DFT results

According to r2SCAN, the (011) surface of V2Rh3Ir3 [Amm2] (ending in RhIr over VIr) has a work function Φ of 5.06 eV. According to r2SCAN, Nb2Be17 (10-11) [R-3m] (outermost layer Be, subsurface 2 Be) has a work function Φ of 4.83 eV. According to r2SCAN, the (10-11) surface of β-YAl3 [R-3m] (ending in Y over Al) has a work function Φ of 3.66 eV. According to r2SCAN, Cr4As3 (001) [Cm] (outermost layer As, subsurface Cr) has a work function Φ of 4.82 eV.